Calculated properties

Calculations on Li7TaO6 [R3, rhombohedral] ((0001) biaxial strain, ε = -2.4%) with r²SCAN+rVV10+SOC yield an energy relative to the unstrained cell of 6.686 meV/atom and a mean in-plane stress, positive in tension of -5.109 GPa.
Calculations on BaMnCoP2 [I-4m2, tetragonal] with PET-OMat-S (machine-learned potential) yield a formation energy of -0.85 eV per atom.
With r2SCAN, we obtain for AlPS2Te2 [P1, triclinic] a calculated band gap of 1.10 eV.
Calculations on antiperovskite Mg3NBi (P = 15 GPa) with HSE06 yield a calculated band gap of 1.62 eV.
With OFR2, we obtain for C49 HfSi2 a calculated band gap of 0.00 eV. Experimentally, it has a band gap of 0 eV (metallic, no gap).
With MACE-MPA-0+D3(BJ) (machine-learned potential), we obtain for BaAsO3 [Fm-3m] a highest zone-centre vibration of the computed cell of 520.6 cm⁻¹.
Calculations on In2Ga3BSb6 [Pmm2] with r2SCAN yield a volume of 28.9 Å³ per atom.
Calculations on Pb2HfTiO6 [Imm2, orthorhombic] (P = 4 GPa) with r2SCAN (remark: without LO-TO splitting) yield a highest zone-center phonon of 826 cm⁻¹.